Calculated properties

amorphous hydrogenated carbon (a-C:H) containing 36 at.% hydrogen (C₉₆H₅₄ model), one He atom, migration bottleneck of one amorphous cell, 23 C in the ring, nearest atom of the unperturbed glass 1.66 Å from the centre, shortest contact He···H = 1.74 Å, at the saddle point by r2SCAN+rVV10 (remark: the glass is a bond-switching model) -> harmonic wavenumber of the guest with the glass held still (highest mode) 560 cm-1, harmonic wavenumber of the guest with the glass held still (2nd highest mode) 400 cm-1
beta-Si₃N₄, Si-site C, lowest-energy configuration for each charge state by HSE06 hybrid DFT (remark: not checked against measurements) -> lowest principal value of the elastic dipole (positive if it expands the crystal) (charge 0) -19.2 eV, middle principal value of the elastic dipole (positive if it expands the crystal) (charge 0) -18.9 eV, highest principal value of the elastic dipole (positive if it expands the crystal) (charge 0) -16.8 eV
Si2ON2 in Cmc21, interstitial Ta by DD-RSH-CAM (remark: a lower state may be missing; spin-orbit coupling matters here, and is left out; less sure for a partly filled d or f shell; the carriers may be the host's own; a charge may not be stable; the host's gap may be too wide; this method missed its lab check) -> transition level above valence band (+4/+3) 0.70 eV, transition level below conduction band (+4/+3) 7.41 eV
gas-phase reaction BH2 → BH + H by CCSD(T)//PBE0-D3(BJ) (remark: not checked against measurements) -> bond dissociation enthalpy at 298 K 332.0 kJ/mol
WSi₂ in I4/mmm, dissolved Ni, element-rich limits at μ_i = μ_i(pure element) or where a vacancy formation energy reaches zero, other compounds neglected by PBEsol on r2SCAN geometries (remark: not checked against measurements; may not be converged with the cell's size; this route is in doubt) -> equilibrium activation energy of diffusion as an interstitial, from its most stable site (W-rich) 5.10 eV, equilibrium activation energy of diffusion as an interstitial, from its most stable site (Si-rich) 5.25 eV
methyl-functionalized amorphous SiO₂ (model of SiOCH) with 2.8 Si-CH₃/nm² and 1.4 OH/nm², reaction [C3H8Si]H* + RuO4 → [C3H8Si]ORuO2(OH)* at a full inhibitor layer of (dimethylamino)trimethylsilane (bound by SiMe3(NMe2) + H* → SiC3H9* + C2H7N; 0.7 per nm²), 1.45 nm² slab cell, gas phase at 10 Pa by transition-state theory on rev-vdW-DF2//r2SCAN+rVV10 (remark: not checked against measurements; an unconfirmed saddle; one patch of a glass that a learned potential made; the product can fall back, so it assumes a further step that takes 1 s; the slab may have a lower form; with estimated vibrations) -> log10 of the net rate per site in s⁻¹, ignoring competing reactions (150 °C) -9.1, log10 of the net rate per site in s⁻¹, ignoring competing reactions (250 °C) -8.5, log10 of the net rate per site in s⁻¹, ignoring competing reactions (350 °C) -9.2
gas-phase reaction C6H6 → cyclo[CCCHCHCHCH] + H2 by rev-vdW-DF2//PBE0-D3(BJ) (remark: not checked against measurements) -> reaction enthalpy at 298 K 364.7 kJ/mol
Ru(0001), with a full layer of H in fcc hollows, C atom (bonded to H, C and N; one of 2 alike) of intact adsorbed 1,3-dimethylimidazol-2-ylidene, coverage 0.99 per nm² by PBEsol ΔSCF on r2SCAN+rVV10 geometries (remark: its lab check passed, but had no case like this; at best metastable, as a reacted form is lower; the hole is probably overscreened in this small cell; a charge-transfer final state, so the main line may lie higher) -> core-level C 1s binding energy (from the Fermi level, calibrated to one measured line) 285.94 eV